{"compound": "aluminium nitride (AlN)", "system": "vacancy-Si pair (VN–SiAl), charge +1, spin 1/2, about Cs symmetry, nucleus: Al with 3 N at 1.87 to 1.89 Å, 3.2 Å from the atom with the most spin", "method": "HSE06", "quadrupole coupling constant CQ(²⁷Al) [MHz]": 14.3, "asymmetry parameter η": 0.18, "net spin within the atom's Voronoi cell [electrons]": 0.094, "Ns↑ − Ns↓ in the atom's PAW sphere [electrons]": 0.007, "p contribution to the site's PAW-sphere spin magnetisation [electrons]": 0.014, "d-projected spin magnetization within the atom's PAW sphere [electrons]": 0.006}